cadmium thiogallate [No. 111] was studied in LDA, where its E_f equals -0.75 eV per atom.

Within PBEsol, ZnGe2O5 [C2/c] is found to have an E_f of -1.63 eV per atom.

Within WC, V₂ReCuAs₂ [No. 74] (remark: doubtful: it includes the strain energy of another functional's geometry) is found to have an E_f of -0.15 eV per atom.

Ag₂ZnF₄ [No. 82] was studied in r2SCAN, where its E_f equals -1.60 eV per atom.